gaseous VCl3(NiPr2)⁻, triplet, anion of: trichloro(diisopropylamido)vanadium / B2GP-PLYP-D3(BJ)//ωB97X-D3(BJ) (remark: the singlet is spin-contaminated, so the true gap is probably about twice this) / ΔE(triplet → singlet) excluding zero-point energy: 0.56 eV